We ran r2SCAN+DMFT at 600 K, paramagnetic on Nb3N2 [R-3c] and found that its mass renormalisation factor within DMFT is 1.09, its Sommerfeld constant per formula unit calculated within DMFT is 6.2 mJ/(mol K²), its largest instantaneous local magnetic moment along one axis from DMFT is 1.64 Bohr magnetons, its maximum single-axis long-lived local moment of the paramagnetic phase from DMFT is 0.05 Bohr magnetons and its gap in the paramagnetic DMFT spectral function is 0.0 eV.
When Ba5Nb5O14 [P2/m] is calculated with r2SCAN+DMFT at 600 K, paramagnetic, the mass renormalisation factor within DMFT is 1.26, the Sommerfeld constant per formula unit calculated within DMFT is 24.7 mJ/(mol K²), the largest instantaneous local magnetic moment along one axis from DMFT is 1.58 Bohr magnetons, the maximum single-axis long-lived local moment of the paramagnetic phase from DMFT is 0.26 Bohr magnetons and the gap in the paramagnetic DMFT spectral function is 0.0 eV.